Q: What does r2SCAN+rVV10 give for K6SnBr8 in R-3?
A: The electron density-of-states effective mass is 4.9 m0, the NC (300 K) is 2.7e+20 per cm³, the gap to the next-higher conduction band is 0.07 eV, the hole eff. mass is 16 m0, the mh* (DOS) is 7.6 m0 and the valence band effective density of states Nv at 300 K is 5.2e+20 per cm³.

Q: What does r2SCAN+U+rVV10 give for CsMgMoCl6 in P312?
A: The electron density-of-states effective mass is 8.4 m0, the NC (300 K) is 6.2e+20 per cm³, the splitting between the lowest CB and the next like-spin CB is 0.01 eV, the separation between the spin-up and spin-down conduction band minima is 0.35 eV, the hole eff. mass is 10 m0 and the mh* (DOS) is 7.2 m0.

Task: estimate the r2SCAN result for Cs4Rb3NaF8 in R-3m.
Answer: electron density-of-states effective mass 0.46 m0, NC (300 K) 7.7e+18 per cm³, gap to the next-higher conduction band 0.19 eV, hole eff. mass 4.1 m0, mh* (DOS) 13 m0 and valence band effective density of states Nv at 300 K 1.2e+21 per cm³

Q: What does r2SCAN give for K3Sc2InO6 in C2/m?
A: The electron density-of-states effective mass is 0.51 m0, the NC (300 K) is 9.1e+18 per cm³, the gap to the next-higher conduction band is 1.05 eV, the hole eff. mass is 3.9 m0, the mh* (DOS) is 7.8 m0 and the valence band effective density of states Nv at 300 K is 5.5e+20 per cm³.